{"formula": "FePt5", "sg": "P4/mmm", "case": "spins parallel", "xc": "AM05", "density of states within about 0.4 eV of the Fermi energy [states/eV per atom]": 1.216, "spin polarization near the Fermi level [%]": -0.01, "highest spin moment of any atom [Bohr magnetons]": 2.848}
{"formula": "Hf2Ni4ZnAl", "sg": "P-3m1", "xc": "PBEsol", "formation energy per atom [eV per atom]": -0.55}
{"formula": "Fe2Mn7O6", "sg": "C2/m", "xc": "HSE06", "remark": "doubtful: the run may have ended in a false, metastable or unconverged electronic or spin state", "magnetic moment [μ_B/atom]": 2.24}
{"formula": "Pb3S4SeZn2", "sg": "R3m", "xc": "PBEsol", "cell volume per atom [Å³ per atom]": 22.1}
{"formula": "CaWO4", "sg": "I41/a", "xc": "revTPSS", "calculated band gap E_g [eV]": 4.15}
{"formula": "C3H20Cl2N2O5Pt", "sg": "P-1", "xc": "HSE06+D3(BJ)", "remark": "doubtful: the cell isn't fully relaxed", "calculated minimum direct energy gap [eV]": 3.759}
{"formula": "S8Sn3Ti", "sg": "R-3m", "xc": "PBEsol", "cell volume per atom [Å³ per atom]": 22.2}
{"formula": "HfScIr2", "sg": "P42/mmc", "xc": "r2SCAN", "a [Å]": 6.464, "c lattice constant [Å]": 6.549, "density [g/cc]": 14.75, "average nearest-neighbour interatomic distance [Å]": 2.804, "minimum first-shell coordination distance d_min of Hf [Å]": 2.796, "longest Hf–X distance (X = first-shell neighbor) [Å]": 2.811}
{"formula": "CoNi3Ti4", "sg": "Cm", "case": "Cm ordered phase, 50% dissimilar pairs", "xc": "r2SCAN+rVV10", "cell volume per atom [Å³ per atom]": 13.2}
{"formula": "Au4Ni2TaV", "sg": "C222", "xc": "PBEsol", "calculated band gap E_g [eV]": 0.00}
{"formula": "C2H10N2O5", "sg": "P21212", "case": "+2.4% biaxial strain in the (100) plane, other dimensions held", "xc": "RS-DDH", "calculated band gap E_g [eV]": 7.61}
{"formula": "Zr2Pt2GaBi", "sg": "I-42d", "xc": "PET-OMAD-S (machine-learned potential)", "G_H [GPa]": 59.21, "Hill-averaged Young's modulus [GPa]": 155.0, "C11 [GPa]": 201.8, "C12 [GPa]": 103.2, "C13 [GPa]": 101.0, "C33 [GPa]": 200.4}
{"formula": "AsCl2H5", "sg": "Imm2", "xc": "PBEsol+D3", "remark": "doubtful", "harmonic mean of the directional hole effective masses [m0]": 1.326}
{"formula": "ZrNbV2Ge2", "sg": "P4mm", "xc": "PET-OMat-S (machine-learned potential)", "compression modulus [GPa]": 160}
{"formula": "Sr2ZrRuO6", "sg": "I4/m", "xc": "HSE06", "highest spin moment of any atom [Bohr magnetons]": 1.562}
{"formula": "AlB2-type B2Zr", "sg": "P6/mmm", "case": "-1% axial strain in the [1-100] direction", "xc": "HSE06", "density of states within about 0.2 eV of the Fermi energy [states/eV per atom]": 0.081, "energy relative to the unstrained structure [meV/atom]": 1.916, "applied uniaxial stress (σ > 0 for tension) [GPa]": -6.051}
{"formula": "1:2 ordered perovskite Ba3MgO9Ta2", "case": "6 GPa", "xc": "LDA", "calculated band gap E_g [eV]": 3.28}
{"formula": "PuAl2", "sg": "Fd-3m", "xc": "rMS-RPBEl", "remark": "not the ground state; doubtful: the average over energy may be far from the value at the Fermi level itself, and can even change the other way", "density of states within about 0.2 eV of the Fermi energy [states/eV per atom]": 2.001}
{"formula": "Mo3S7SeV", "sg": "Cm", "xc": "HSE06+D3(BJ)", "calculated band gap E_g [eV]": 0.00}
{"formula": "GeIn2MgO8Tl2", "sg": "Cm", "xc": "PBEsol", "calculated band gap E_g [eV]": 0.56}
{"formula": "RuCu4Au4", "sg": "I4/mmm", "xc": "PBEsol", "lowest zone-center optical phonon frequency (negative if imaginary) [1/cm]": 34.56}
{"formula": "Be2F3I", "sg": "Cm", "case": "+0.5% axial strain in the [010] direction", "xc": "HSE06+D3", "a [Å]": 11.62, "b-axis lattice constant [Å]": 4.652, "c lattice constant [Å]": 4.773, "density [g/cc]": 2.765, "average nearest-neighbour interatomic distance [Å]": 1.703, "minimum first-shell coordination distance d_min of Be [Å]": 1.548}
{"formula": "CaO6WZr", "sg": "P312", "xc": "PBEsol", "electron band mass [m0]": 2.44}
{"formula": "As4GeHg2Si", "sg": "Fmm2", "xc": "PET-OMat-S (machine-learned potential)", "G_H [GPa]": 20.42, "Hill-averaged Young's modulus [GPa]": 54.44, "Poisson's ratio (Voigt–Reuss–Hill average)": 0.333, "polycrystalline longitudinal sound velocity [km s⁻¹]": 3.577, "transverse acoustic velocity v_T in polycrystalline form [km s⁻¹]": 1.790, "Debye characteristic temperature from elastic data [K]": 201.5}
{"formula": "C8H26Al2N4", "sg": "P-1", "case": "at 4.5 GPa", "xc": "mTASK", "calculated minimum direct energy gap [eV]": 7.170}
{"formula": "InAl2P2As", "sg": "Imm2", "xc": "HSE06", "calculated minimum direct energy gap [eV]": 2.192}
{"formula": "Mo5Ni2Rh3", "sg": "Cm", "case": "10 GPa", "xc": "PBEsol", "cell volume per atom [Å³ per atom]": 13.3}
{"formula": "Br2Cl4Rb2Te", "sg": "I4/mmm", "xc": "r2SCAN", "cell volume per atom [Å³ per atom]": 32.1}
{"formula": "Ba2CaNb3O9", "sg": "P-3m1", "xc": "PBEsol", "calculated band gap E_g [eV]": 0.00}
{"formula": "BrCl5K2Te", "sg": "I4mm", "case": "+1.2% axial strain in the [100] direction", "xc": "GW (G₀W₀@r2SCAN)", "calculated minimum direct energy gap [eV]": 4.319}
{"formula": "Al2Ir2NiRu3", "sg": "P4/mmm", "xc": "PBEsol", "density of states within about 0.2 eV of the Fermi energy [states/eV per atom]": 0.709}
{"formula": "Cl2F6Ru", "sg": "R-3", "xc": "OFR2", "calculated band gap E_g [eV]": 0.00}